The (112̄0) surface plane of SmFe₄Co in P6̄m2 (slab: large) was studied in DFT (r2SCAN), where its oxygen adsorption energy calculated with the r²SCAN functional equals -2.502 eV.
Within RPA, on RPBE's structures, the (001) surface plane of Ti₆C₂N in C2/m (sites: 2) is found to have a ΔE_ads of CO at the RPA level of -2.30 eV.
Sc4Se3S in Cmmm was studied in DFT (r2SCAN), where its formation energy equals -1.89 eV per atom.
Within DFT (r2SCAN), half-Heusler HfCoBi in F4̄3m is found to have a magnetization M of 0.00 μB per atom.
Fᵢ in Sc₃Zr₅N₈ in R3̄m was studied in DFT (r2SCAN), where its binding energy of a single interstitial F atom equals 0.84 eV, its V(host + one F atom) − V(host) equals 11.7 Å^3 and its change in total magnetic moment of the cell on adding one F atom equals 0.00 Bohr magnetons.
The (30-1) surface of Ni5B2 in C2/c (no spin) was studied in DFT (PBEsol), where its work function equals 5.05 eV.
The (001) surface plane of GdNiGa₂ in Cmmm was studied in DFT (r2SCAN), where its surface energy per unit area equals 1.47 J m-2.
Within DFT (PBEsol), the (110) surface plane of Re₂Al in I4/mmm is found to have a work function of 4.76 eV.
Within hybrid DFT (HSE06), Si₂Se in Cmcm is found to have a calculated lowest direct bandgap of 0.57 eV and a calculated E_g (with SOC) of 0.56 eV.
Mgᵢ in Mo₅B₃ in I4/mcm was studied in DFT (r2SCAN) (remark: with one B atom pushed out of its site, with the framework broken), where its binding energy of a single interstitial Mg atom equals -4.75 eV.
Within G0W0@r2SCAN, before the exciton, periclase (magnesia) is found to have a calculated G0W0 band gap without excitonic effects of 8.19 eV.
Within DFT (r2SCAN), Ag₂HgO₂ in P4₃2₁2 is found to have a bulk modulus of 54 GPa.
The (100) surface of Li3Cu13 in Amm2 was studied in DFT (r2SCAN), where its ΔE_ads of undissociated H₂O at the r²SCAN level equals -0.71 eV.
Within DFT (r2SCAN), La₇Ir₅ in C2/m is found to have an elongation of the equilibrium crystal shape of 1.06, an equilibrium morphology flatness of 1.132, a percentage of total facet area from the dominant form in the equilibrium morphology of 28 %, an area-averaged γ of the equilibrium crystal shape (ECS) of 0.85 J m-2, a formation energy of a 5 nm nanoparticle of -0.552 eV per atom and a particle sphericity from the Wulff construction of 0.92.
Within r2SCAN+U+rVV10, Tl₂BaO₂ in R3̄m is found to have a formation energy of -1.57 eV per atom.
The (111) surface plane of TaBeGa in C2/m was studied in DFT (r2SCAN), where its surface energy per unit area equals 2.44 J m-2.
Within DFT (r2SCAN), V(O)⁰ in BaAlBO₄ in Cm is found to have a ΔM_tot per vacancy of 0.00 Bohr magnetons.
Pt₅Se₄ in P2₁/c was studied in hybrid DFT (HSE06), where its calculated electronic band gap equals 0.00 eV.
K₂Nb₃Se₆ in Amm2 was studied in r2SCAN+rVV10, where its crystallographic density D_x equals 5.19 g/cm^3, its ΔE vs. competing phases equals -2 meV atom⁻¹, its cohesive energy equals 4.70 eV per atom and its total DOS at the Fermi energy equals 0.41 per eV per atom.
Within r2SCAN+rVV10, Si7C in P-43m is found to have a modulus of elasticity in shear of 81 GPa and a Young modulus of 196 GPa.
Pb on Bi's site in Bi2O2(SO4) in C2/c was studied in r2SCAN, against HSE06's band edges, where its E_C − E_D equals 3.05 eV, its min(E_T − E_V, E_C − E_T) for the deepest defect level equals 0.99 eV and its dopant acceptor ionisation energy from the valence-band edge equals 0.99 eV.
vysotskite (PdS) in P42/m was studied in DFT (r2SCAN) (remark: +0.53 eV and +1.00 eV on other faces), where its r²SCAN adsorption energy difference ΔE_H − ΔE_CO equals 1.02 eV.
CdHCl₃ in P2₁ was studied in r2SCAN+rVV10, where its crystallographic density D_x equals 3.22 g/cm^3, its ΔE vs. competing phases equals 14 meV atom⁻¹ and its cohesive energy equals 2.62 eV per atom.
Within hybrid DFT (HSE06), K₄Na₂Si₆O₁₅ in C2/c is found to have a calculated electronic band gap of 5.99 eV.
CaCu₄P₂ in P4₂/mnm was studied in r2SCAN+rVV10, where its magnetization M equals 0.00 μB per atom.
Within DFT (r2SCAN), Y8TcSi7O28 in P1 is found to have a cell volume per atom of 13.1 Å3/atom.
Within DFT (r2SCAN), the (130) surface plane of Ti₂Co₇ in Fmmm is found to have a work function of 4.21 eV.
Within DFT (r2SCAN), Lu₂Re₃Si₅ in P4/mnc is found to have a magnetization M of 0.00 μB per atom.
Within DFT (r2SCAN), the (112̄2) surface plane of Ta₂Ni₃Ge in P6₃/mmc is found to have a surface energy per unit area of 2.49 J m-2.
Within DFT (r2SCAN), interstitial Si in Sr7Nb6O21 in R-3 is found to have a binding energy of a single interstitial Si atom of -2.28 eV, a V(host + one Si atom) − V(host) of 14.1 Å^3 and a change in total magnetic moment of the cell on adding one Si atom of 0.00 Bohr magnetons.
The (110) surface plane of SrB₄O₇ (strontium tetraborate) in Pmn2₁ was studied in DFT (r2SCAN), where its surface energy per unit area equals 1.09 J m-2.
Within DFT (r2SCAN), the (100) surface plane of paramelaconite (Cu₄O₃) is found to have a surface energy per unit area of 0.98 J m-2.